According to r²SCAN, a (101)-oriented InCa<sub>4</sub>Sb surface (P4/mmm, no. 123) (4.3 Å thick) has an average nearest-neighbor distance ⟨d<sub>NN</sub>⟩ of 3.191 Å, a slab thickness d between the centres of the outermost atoms of 2.214 Å and a min. internuclear distance of 3.137 Å.
At the r2SCAN+D3(BJ)-ATM level, the Mg<sub>W</sub> defect in W<sub>2</sub>C (P-31m, no. 162) (1 of 18 replaced) shows an energy of substitution of -0.07 eV.
According to GGA-PBEsol, the Nb<sub>Zr</sub> defect in Zr<sub>2</sub>Mg<sub>3</sub> (R-3m, no. 166) (1 of 14 replaced) has an average DOS within approximately ±0.4 eV of the Fermi level of 0.818 states/eV per atom.
According to HSE06, a (11-20)-oriented ordered Mg<sub>0.4</sub>Zn<sub>0.6</sub>Se<sub>0.4</sub>Te<sub>0.6</sub> surface (R3m, no. 160) (8.5 Å thick) has a theoretical minimum direct band gap of 2.729 eV.